{"compound": "orthorhombic C2 N1 V3", "space_group": "Immm", "system": "under biaxial strain of +1.5% in the (001) plane", "method": "hybrid DFT (HSE06)", "lowest optical-branch frequency at the BZ center (negative for an imaginary mode) [cm-1]": -177.0}
{"compound": "tetragonal La1 Rh2 Zn4", "space_group": "I4/mmm", "system": "in the LaRh2Cu4 lattice", "method": "hybrid DFT (HSE06)", "calculated VBM–CBM gap [eV]": 0.00}
{"compound": "orthorhombic Al2 Co1 Pt1", "space_group": "Pmc21", "method": "r2SCAN+rVV10", "volume [Å³ per atom]": 13.4}
{"compound": "tetragonal Cd1 Mg2 S5 Zn2", "space_group": "I-4m2", "method": "DD-RSH-CAM", "calculated VBM–CBM gap [eV]": 4.12}